{"formula": "BaCN2", "sg": "Pnma, orthorhombic", "xc": "DD-r²SCANH with spin-orbit coupling", "calculated VBM–CBM gap [eV]": 5.80}
{"formula": "Ba16GeO17", "sg": "P21/m, monoclinic", "xc": "r²SCAN+rVV10", "calculated VBM–CBM gap [eV]": 0.78}
{"formula": "CuAl4BSe8", "sg": "F-43m, cubic", "xc": "HSE06", "calculated VBM–CBM gap [eV]": 0.10}
{"formula": "Cd2AsI", "sg": "Pbam, orthorhombic", "xc": "HSE06+D3", "calculated VBM–CBM gap [eV]": 1.67}
{"formula": "LaTaO4", "sg": "Pbca, orthorhombic", "xc": "HSE06", "calculated VBM–CBM gap [eV]": 4.76}
{"formula": "Li6BeO4", "sg": "Pmmn, orthorhombic", "xc": "HSE06", "calculated VBM–CBM gap [eV]": 7.04}
{"formula": "Cs6Ta5ReOCl4F30", "sg": "P1, triclinic", "xc": "HSE06", "calculated VBM–CBM gap [eV]": 2.92}
{"formula": "Ta3Be2GaC", "sg": "Fd-3m, cubic", "xc": "r2SCAN", "calculated VBM–CBM gap [eV]": 0.00}
{"formula": "Bi2O3", "sg": "C2/c, monoclinic", "measured": "Bi2O3 (phase not stated): band gap 2.8 eV (300 K, direct)", "xc": "DD-RSH-CAM with spin-orbit coupling", "calculated VBM–CBM gap [eV]": 3.64}
{"formula": "TaRe5Te8", "sg": "P1, triclinic", "xc": "HSE06", "calculated VBM–CBM gap [eV]": 1.00}
{"formula": "Lu2O2(O2)", "sg": "P21/c, monoclinic", "xc": "HSE06", "calculated VBM–CBM gap [eV]": 6.09}
{"formula": "SiPF7", "sg": "Pmn21, orthorhombic", "xc": "HSE06", "calculated VBM–CBM gap [eV]": 7.67}